DFT results

Compound & Space group & Case & Theory & Remark & Result & lab value \\
\hline
Ti-Ta-Co compound Ti2TaCo3 & Cm, no. 8 & uniaxially strained by -1.6% along [001] & EAM (force field) & - & V/N 14.1 Å³ per atom & - \\
barium zirconium titanium oxide Ba3ZrTi2O9 & P4mm, no. 99 & biaxially strained by -3.6% in the (001) plane & DFT (PBEsol) & - & V/N 13.3 Å³ per atom & - \\
chromium oxide Cr2O3 & R-3c, no. 167 & biaxially strained by +1% in the (0001) plane & DFT-LDA & - & maximum atom-resolved spin moment 2.728 Bohr magnetons & unstrained Cr2O3 (R-3c): ordered moment 2.76 μB (for Cr, extrapolated to 0 K) \\
zinc sulfide ZnS & P63mc, no. 186 & biaxially strained by +2% in the (0001) plane & PET-OMat-S (machine-learned potential) & - & energy difference ΔE with respect to the unstrained lattice 7.264 meV per atom; average of the two in-plane principal stresses (tension taken as positive) 2.799 GPa & - \\
Cd4S3Se & Cm, no. 8 & - & Stillinger-Weber (force field) & - & V/N 25.5 Å³ per atom & - \\
Al2Ge4O11 & P-1, no. 2 & uniaxially strained by +1% along [010] & r2SCAN+D3(BJ) & - & CBM effective mass 0.44 m₀ & - \\
rutile TiO2 & P42/mnm, no. 136 & biaxially strained by +1.5% in the (001) plane & DFT (PBE) & - & calculated band gap 1.92 eV & unstrained TiO2 (rutile, P42/mnm): band gap 3.05 eV (crystalline) \\
GeSiO4 & C2221, no. 20 & - & DFT (PBE) & - & mh* (harmonic average over directions) 2.671 m₀ & - \\
potassium bismuth telluride KBiTe2 & R-3m, no. 166 & under biaxial strain of +1.6% in the (0001) plane, other dimensions fixed & DFT (PBE) & - & lowest optical phonon frequency at Γ (imaginary shown as negative) 56.11 cm⁻¹ & - \\
sodium niobium oxide NaNbO3 & R3m, no. 160 & shear strain of +6.75% between the [1-100] and [11-20] directions & DFT (PBEsol) & doubtful: the cells may differ in a second way, such as a distortion that only some of them made, so their differences needn't come from the stated change & mh* (harmonic average over directions) 1.579 m₀; energy difference ΔE with respect to the unstrained lattice 8.284 meV per atom; shear stress component 3.706 GPa & - \\
tantalum niobium tungsten arsenide TaNbW2As8 & Cm, no. 8 & - & DFT-LDA & doubtful: it includes the strain energy of another functional's geometry & formation energy per atom -0.34 eV per atom & - \\
lutetium yttrium scandium oxide Lu2YSc3O9 & P3m1, no. 156 & biaxially strained by -3% in the (0001) plane & AM05 & - & mh* (harmonic average over directions) 0.916 m₀ & - \\
EuMn4P12 & Im-3 & - & PBE+U & - & maximum atom-resolved spin moment 6.680 Bohr magnetons & - \\
BiSbI6 & - & freestanding sheet & PBE+D3(BJ) & - & ionization potential (IP) 6.19 eV & - \\
Nb-Ta-Al compound Nb3Ta3Al2 & R32, no. 155 & - & PET-OMAD-S (machine-learned potential) & - & V/N 17.1 Å³ per atom & - \\
tantalum molybdenum sulfide Ta2MoS8 & Cmmm, no. 65 & - & vdW-DF-cx & - & electronic density of states near the Fermi level (within about 0.4 eV) 0.529 states/eV per atom & - \\